{"compound": "Mo₃WTe₈", "space_group": "Imm2", "method": "DFT (LDA)", "remark": "doubtful", "conduction-band effective mass [m0]": 0.45}
{"compound": "CoCu₃Sn₄", "space_group": "P4/mmm", "method": "DFT (r2SCAN)", "E_f [eV atom⁻¹]": 0.34}
{"compound": "C₃Ge₁₂Si", "space_group": "R3m", "method": "optPBE-vdW", "remark": "doubtful: it includes the strain energy of another functional's geometry", "E_f [eV atom⁻¹]": 0.45}
{"compound": "Y₂Au₂ZnHg₂", "space_group": "P1", "method": "PET-MAD-S 1.6 (machine-learned potential)", "volume per atom [Å³/atom]": 21.7}
{"compound": "LiCd₂GaSe₃S", "space_group": "P1", "method": "hybrid DFT (HSE06)", "E_f [eV atom⁻¹]": -0.88}
{"compound": "C3H12InN", "space_group": "R3m", "system": "at 3 GPa", "method": "SCAN+rVV10", "computed lowest direct bandgap [eV]": 5.438}
{"compound": "DyLuNi2Ga4", "space_group": "Amm2", "method": "DFT-PBEsol", "remark": "not the ground state", "computed electronic band gap [eV]": 0.00}
{"compound": "TiPt₂Al", "space_group": "Fm3̄m", "method": "PBEsol+SOC", "computed electronic band gap [eV]": 0.00}
{"compound": "La₂CrAlO₆", "space_group": "P4/mmm", "system": "at the lattice parameters of Ac₂CrAlO₆", "method": "M05-2X", "magnetic moment [Bohr magnetons per atom]": 0.30}
{"compound": "K₂ZrPoO₆", "space_group": "Fm3̄m", "method": "AM05", "E_f [eV atom⁻¹]": -1.81}
{"compound": "Ca₈Cu", "space_group": "Fm3̄m", "method": "SG4", "lowest q = 0 optical phonon frequency ν_opt (minus sign if imaginary) [cm⁻¹]": 66.56}
{"compound": "HfZr3Mo2Si4", "space_group": "Cm", "method": "optPBE-vdW", "remark": "doubtful: it includes the strain energy of another functional's geometry", "ΔE vs. Amm2 order [meV atom⁻¹]": 0.182}
{"compound": "CuHg₂TlSe₄", "space_group": "Cm", "method": "PET-OMAD-S (machine-learned potential)", "Voigt–Reuss–Hill shear modulus [GPa]": 15.61, "E_Hill [GPa]": 42.47, "ν_VRH": 0.360, "longitudinal wave velocity of the polycrystalline aggregate [km s⁻¹]": 3.062, "aggregate shear-wave velocity V_S [km s⁻¹]": 1.431, "θ_D from elastic constants [K]": 160.2}
{"compound": "HfBr₂Cl", "space_group": "Amm2", "method": "HSE06+D3", "ρ [g/cc]": 4.983, "average nearest-neighbor distance [angstrom]": 2.590, "a [angstrom]": 6.119, "unit-cell edge length b [angstrom]": 11.77, "cell parameter along the c axis [angstrom]": 6.918, "average distance from the Hf site to its 8 nearest neighbors [angstrom]": 2.721}
{"compound": "CaAuZn2Ge", "space_group": "I4mm", "method": "PET-OMat-S (machine-learned potential)", "remark": "without LO-TO splitting", "maximum zone-center phonon frequency (no LO-TO splitting) [cm⁻¹]": 200}
{"compound": "RbLiMgSe2", "space_group": "I-4m2", "method": "SevenNet-0 (machine-learned potential)", "Voigt–Reuss–Hill shear modulus [GPa]": 9.69, "E_Hill [GPa]": 25.07, "single-crystal elastic constant C11 [GPa]": 48.92, "single-crystal elastic constant C12 [GPa]": 8.88, "single-crystal elastic constant C13 [GPa]": 9.57, "single-crystal elastic constant C33 [GPa]": 31.34}
{"compound": "Y₂Pt₃PdSn₂", "space_group": "P3m1", "method": "PET-OMAD-S (machine-learned potential)", "remark": "without LO-TO splitting", "maximum zone-center phonon frequency (no LO-TO splitting) [cm⁻¹]": 182}
{"compound": "SrCaLa₂CoTe₂O₁₂", "space_group": "R3", "method": "MACE-MPA-0 (machine-learned potential)", "Voigt–Reuss–Hill shear modulus [GPa]": 49.30, "E_Hill [GPa]": 128.5, "single-crystal elastic constant C11 [GPa]": 201.9, "single-crystal elastic constant C12 [GPa]": 98.89, "single-crystal elastic constant C13 [GPa]": 60.88, "single-crystal elastic constant C33 [GPa]": 154.4}
{"compound": "PtCoO2", "space_group": "R-3m", "system": "+3% uniaxial strain along [0001]", "method": "DFT (r2SCAN)", "electronic density of states near the Fermi level (within about 0.2 eV) [states/eV per atom]": 0.223, "total energy per atom referenced to zero strain [meV atom⁻¹]": 16.73, "σ (uniaxial, tension positive) [GPa]": 17.05}
{"compound": "Sc₃Al₂N₅", "space_group": "I4̄m2", "method": "r²SCAN+rVV10", "reciprocal of the direction-averaged inverse hole effective mass [m0]": 1.838}
{"compound": "C16H4Cl4N4", "space_group": "P-1", "system": "at 1 GPa", "method": "rVV10", "conduction-band effective mass [m0]": 2.19}
{"compound": "WMoSSe₃", "space_group": "P2₁/m", "method": "GFN1-xTB (tight binding)", "remark": "doubtful: it relaxed to a cell whose proportions differ from the given one's by over 8%", "conduction-band effective mass [m0]": 0.81}
{"compound": "Cs₂KIrO₆", "space_group": "Fm3̄m", "method": "WC", "computed electronic band gap [eV]": 0.54}
{"compound": "MnPt₄Li₃", "space_group": "Pmmm", "method": "hybrid DFT (HSE06)", "E_f [eV atom⁻¹]": -0.65}
{"compound": "Ta₃Cr₂", "space_group": "I4/mmm", "system": "at the lattice parameters of V₃Cr₂", "method": "DFT (r2SCAN)", "electronic density of states near the Fermi level (within about 0.2 eV) [states/eV per atom]": 0.695}
{"compound": "RhPb2", "space_group": "Fm-3m", "method": "PET-OMat-S (machine-learned potential)", "bulk modulus B_0 [GPa]": 74}
{"compound": "Mg₂Zn₅S₄Se₃", "space_group": "R3m", "method": "DFT (r2SCAN)", "E_f [eV atom⁻¹]": -1.08}
{"compound": "NaHSe", "space_group": "C2/m", "method": "rev-vdW-DF2", "maximum zone-centre vibrational frequency of the computational cell [cm⁻¹]": 2273, "median of the optical transition energies [eV]": 6.278, "energy per atom referenced to the P4/nmm structure [meV atom⁻¹]": 36.99}
{"compound": "Fe4STe3", "space_group": "P4mm", "method": "rev-vdW-DF2", "E_f [eV atom⁻¹]": -0.17}
{"compound": "Cu₄Ag", "space_group": "I4/m", "method": "SevenNet-l3i5 (machine-learned potential)", "E_f [eV atom⁻¹]": 0.07}
{"compound": "Ag₂Ir₅", "space_group": "I4/mmm", "system": "at the lattice parameters of Ag₂Cu₅", "method": "hybrid DFT (HSE06)", "computed electronic band gap [eV]": 0.00}
{"compound": "Al₂Ga₄SbPAs₄", "space_group": "Cm", "method": "HLE16", "reciprocal of the direction-averaged inverse hole effective mass [m0]": 0.185}